Computed values

* monoclinic TiS₃ (titanium trisulphide) (P2₁/m), point defect Bi_Ti, 1 out of 8: r2SCAN+D3(BJ) highest spin magnetic moment among all atomic sites 0.089 μB
* orthorhombic LiH₂AsOF₆ (Imma), neutral point defect Va_Li, 44-atom supercell: DFT (r2SCAN) (remark: doubtful: differences from other cells or methods may come from unequal k-meshes, smearings or other settings) highest spin magnetic moment among all atomic sites 0.195 μB